crystal & system & functional & remark & result \\
\hline
reaction TiCp(NH)Cl3* → TiCp(NH)Cl2* + Cl* on N/Ti-terminated TiN(100) & - & harmonic transition-state theory on optB88-vdW//rev-vdW-DF2 & the same calculation in rev-vdW-DF2 missed its lab check on barriers & log10 of the forward rate constant in s⁻¹ at 200 °C 7.9; log10 of the forward rate constant in s⁻¹ at 300 °C 8.8; log10 of the forward rate constant in s⁻¹ at 400 °C 9.5; base-10 logarithm of the per-site reverse rate constant in s⁻¹ at 300 °C and unit coverages 8.8 \\
the reaction cyclo[CCCH2CHCHCCH2CH]* → cyclo[CCCH2CHCHCCHCH]* + H* on Rh(111) & - & harmonic transition-state theory on RPBE//rev-vdW-DF2 & - & log10 of the forward rate constant in s⁻¹ at 200 °C 7.9; log10 of the forward rate constant in s⁻¹ at 300 °C 8.8; log10 of the forward rate constant in s⁻¹ at 400 °C 9.5; base-10 logarithm of the per-site reverse rate constant in s⁻¹ at 300 °C and unit coverages 5.7 \\
decomposition of surface-bound CHC(C)O to surface-bound CC(C)O and hydrogen adatom on Ru(10-15) & - & harmonic transition-state theory on r²SCAN+rVV10//rev-vdW-DF2 & the same calculation in rev-vdW-DF2 missed its lab check on barriers & log10 of the forward rate constant in s⁻¹ at 200 °C 7.3; log10 of the forward rate constant in s⁻¹ at 300 °C 8.4; log10 of the forward rate constant in s⁻¹ at 400 °C 9.2; base-10 logarithm of the per-site reverse rate constant in s⁻¹ at 300 °C and unit coverages 7.0 \\
decomposition of chemisorbed or physisorbed CH2N to surface-bound HCN and H on Al/Ir-terminated IrAl(110) & - & harmonic transition-state theory on rev-vdW-DF2 & this method missed its lab check on barriers & log10 of the forward rate constant in s⁻¹ at 200 °C 1.9; log10 of the forward rate constant in s⁻¹ at 300 °C 3.9; log10 of the forward rate constant in s⁻¹ at 400 °C 5.3; base-10 logarithm of the per-site reverse rate constant in s⁻¹ at 300 °C and unit coverages 4.2 \\
decomposition of surface-bound CH3C(O)O to surface-bound CH3CO and oxygen adatom on Ir(211) & - & harmonic transition-state theory on RPBE//rev-vdW-DF2 & - & log10 of the forward rate constant in s⁻¹ at 200 °C -4.4; log10 of the forward rate constant in s⁻¹ at 300 °C -1.6; log10 of the forward rate constant in s⁻¹ at 400 °C 0.4; base-10 logarithm of the per-site reverse rate constant in s⁻¹ at 300 °C and unit coverages -1.6 \\
decomposition of surface-bound W(CH3C(CH2)(CH3)N) to adsorbed W and adsorbed CH3C(CH2)(CH3)N on tungsten (110) & - & harmonic transition-state theory on r²SCAN+rVV10//rev-vdW-DF2 & the same calculation in rev-vdW-DF2 missed its lab check on barriers; the saddle is mainly another motion than the bond's breaking & log10 of the forward rate constant in s⁻¹ at 200 °C 11.1; log10 of the forward rate constant in s⁻¹ at 300 °C 11.4; log10 of the forward rate constant in s⁻¹ at 400 °C 11.6; base-10 logarithm of the per-site reverse rate constant in s⁻¹ at 300 °C and unit coverages 8.5 \\
the reaction Co(iPr-amd)* + H* → Co* + HiPr-amd* on Co/Si-terminated CoSi(100) & HiPr-amd: N,N'-diisopropylacetamidine, iPr-amd: N,N'-diisopropylacetamidinate & harmonic transition-state theory on RPBE//rev-vdW-DF2 & only an estimate, as no saddle converged & lg(kf/s⁻¹) at 200 °C, site-normalised, unit coverages -4.1; lg(kf/s⁻¹) at 300 °C, site-normalised, unit coverages -0.9; lg(kf/s⁻¹) at 400 °C, site-normalised, unit coverages 1.4; base-10 logarithm of the per-site reverse rate constant in s⁻¹ at 300 °C and unit coverages 6.2 \\
step in which adsorbed Mo(CH3)Br3 and adsorbed H react to give adsorbed MoBr3 and adsorbed CH4 on Mo(110) & - & harmonic transition-state theory on rev-vdW-DF2 & this method missed its lab check on barriers; the path may rise further; only an estimate, as no saddle converged; a reactant or product has no intact minimum & lg(kf/s⁻¹) at 200 °C, site-normalised, unit coverages 2.4; lg(kf/s⁻¹) at 300 °C, site-normalised, unit coverages 4.4; lg(kf/s⁻¹) at 400 °C, site-normalised, unit coverages 5.8 \\
reaction SiHCl2* → SiCl2* + H* on Ru/Si-terminated CsCl-type RuSi(110) & - & harmonic transition-state theory on rev-vdW-DF2 & this method missed its lab check on barriers & log10 of the forward rate constant in s⁻¹ at 200 °C 9.5; log10 of the forward rate constant in s⁻¹ at 300 °C 10.2; log10 of the forward rate constant in s⁻¹ at 400 °C 10.8; base-10 logarithm of the per-site reverse rate constant in s⁻¹ at 300 °C and unit coverages 10.7 \\
TiBr4* + AlCl2* ⟶ AlBrCl2* + TiBr3* step at the Al-terminated γ-TiAl (110) slab & - & harmonic transition-state theory on RPBE//rev-vdW-DF2 & - & lg(kf/s⁻¹) at 200 °C, site-normalised, unit coverages 6.8; lg(kf/s⁻¹) at 300 °C, site-normalised, unit coverages 7.8; lg(kf/s⁻¹) at 400 °C, site-normalised, unit coverages 8.4 \\
formation of Mo(NH2)Cl3* and Cl* from Mo(NH2)Cl4* on the Mo/N-terminated β-Mo2N(001) slab & - & harmonic transition-state theory on optB88-vdW//rev-vdW-DF2 & the same calculation in rev-vdW-DF2 missed its lab check on barriers & log10 of the forward rate constant in s⁻¹ at 200 °C 10.3; log10 of the forward rate constant in s⁻¹ at 300 °C 10.8; log10 of the forward rate constant in s⁻¹ at 400 °C 11.1; base-10 logarithm of the per-site reverse rate constant in s⁻¹ at 300 °C and unit coverages 4.1 \\
surface reaction Ta(NH2)F5(a) → Ta(NH2)F4(a) + F(a) on the N termination of ε-TaN(10-11) & - & harmonic transition-state theory on rev-vdW-DF2 & this method missed its lab check on barriers; a bond is so stretched that an adsorbate may be little more than its pieces; the path may not begin at the reactant's pose; the saddle is mainly another motion than the bond's breaking & log10 of the forward rate constant in s⁻¹ at 200 °C 11.5; log10 of the forward rate constant in s⁻¹ at 300 °C 11.8; log10 of the forward rate constant in s⁻¹ at 400 °C 12.0 \\